Simulation summary

CmO2(110) surface (Fm-3m), 9.5 Å thin film / PBEsol+SOC / largest spin moment on one atom: 5.783 μB / largest orbital moment on one atom, in size: 0.584 μB
YNi2Sb2 (P4/nmm) / PBEsol+DMFT / largest lasting moment of a d shell in the paramagnet: 0.053 μB / largest instantaneous moment of a d shell: 0.942 μB / mass enhancement of the quasiparticles: 1.175
NiGaF6 (R-3), Cd-for-Ga substitution, site fraction 1/4 / DFT (LDA) (remark: doubtful: it includes the strain energy of another functional's geometry) / substitution energy: 3.02 eV
YSc2Al (P4mm), (110) surface, 11.7 Å film / DFT (PBEsol) / work function: 3.16 eV
wurtzite-stannite Cu2CdSiS4, Bi-for-Cu substitution, doped with 25% bismuth / hybrid DFT (HSE06) / calculated widest gap near the Fermi level: 0.850 eV / calculated gap between filled and empty levels: 0.850 eV [experiment: undoped Cu2CdSiS4 (orthorhombic, Pmn21): band gap 2.45 eV]
BiSb5Se9 (P31m) / N12 (remark: doubtful: it includes the strain energy of another functional's geometry) / formation energy: -0.26 eV per atom
Mg2MnIr5B2 (P4/mbm), Pd-for-Ir substitution (4-fold site), site fraction 1/20 / r²SCAN+rVV10 (remark: not the ground state) / density of states within about 0.4 eV of the Fermi level: 0.356 states/eV per atom / spin polarisation near the Fermi level: 22.67 % / net spin moment of the cell: 14.08 μB / largest spin moment on one atom: 3.568 μB
La3PdGe3 (Imm2), neutral Ge monovacancy (next to 2 Ge), 35-atom host supercell / DFT (r2SCAN) / density of states within about 0.4 eV of the Fermi level: 0.703 states/eV per atom